First-principles data

Au9Pd2Sr3 in Immm by DFT-r2SCAN -> reflectance (450 nm) 47 %, reflectance (550 nm) 46 %, reflectance (633 nm) 51 %, reflectance (650 nm) 52 %
AsCaIr in I41md by DFT-r2SCAN -> mean Bader basin volume (Ca) 13.4 Å³, mean Bader basin volume (Ir) 27.1 Å³, mean Bader basin volume (As) 22.4 Å³
Tl2Mn3Br8 in C2/m by r2SCAN+U+rVV10 -> sizes of spin moments (with spin-orbit coupling, Mn) 4.54 μB
AgIn2Y3 in P4/mmm by DFT-r2SCAN -> energy of formation -0.52 eV per atom
Ag3AuSe3 in P-1 by DFT-r2SCAN -> resistivity times mean free path along worst axis 129 ×10⁻¹⁶ Ω m²
Cl6CoRbSe in P1 by r2SCAN+U+rVV10 -> mean electron mass 5.50 electron masses
FeIr2Ni in P4/mmm by DFT-r2SCAN -> volume 12.8 Å³ per atom
Sr2CuPtO6 in P21/c by r2SCAN+U -> states at the Fermi level 0.36 per eV per atom
AuO2Rb5 in Cmcm by r2SCAN+rVV10 -> calculated least direct gap 0.83 eV, calculated band gap with spin-orbit coupling 0.79 eV
La2MnNi4Ge3 in P-4m2 by DFT-r2SCAN -> volume 17.1 Å³ per atom
Al3BaPd in Cmcm by DFT-r2SCAN -> permittivity at 633 nm (ε1) -4.8, permittivity at 633 nm (ε2) 14
Ba3Pd2As2 in Immm by r2SCAN+rVV10 -> mean Bader charge (Ba) 1.25 e, mean Bader charge (Pd) -0.64 e, mean Bader charge (As) -1.24 e
CuLiO4Sb in Imma by DFT-r2SCAN -> nearest neighbours (Cu–O) 1.98 Å, nearest neighbours (Sb–O) 1.98 Å, nearest neighbours (Li–O) 2.02 Å
YRu6As4 in P-6m2 by DFT-r2SCAN -> states at the Fermi level per eV per atom of its element (Y 4d) 0.25, states at the Fermi level per eV per atom of its element (Ru 4d) 0.60, states at the Fermi level per eV per atom of its element (As 4s) 0.037, states at the Fermi level per eV per atom of its element (As 4p) 0.14
C6Ti5V in C2/m by DFT-r2SCAN -> reflectance (450 nm) 52 %, reflectance (550 nm) 48 %, reflectance (633 nm) 48 %, reflectance (650 nm) 48 %
Fe2Mn in I41/amd by DFT-r2SCAN -> nearest neighbours (Fe–Fe) 2.53 Å, nearest neighbours (Mn–Mn) 2.59 Å